As2S2O9 (space group P2_1/c); HSE06 hybrid DFT; calculated bandgap 5.95 eV
Ga2BaSb2O7 (space group R32); HSE06 hybrid DFT; calculated bandgap 4.32 eV
GaSc4S3 (space group C2/m); r2SCAN meta-GGA; calculated bandgap 0.00 eV
chalcopyrite zinc silicon arsenide; evGW0; calculated bandgap 1.96 eV; vs lab value: band gap = 1.7 eV (chalcopyrite, 300 K, direct)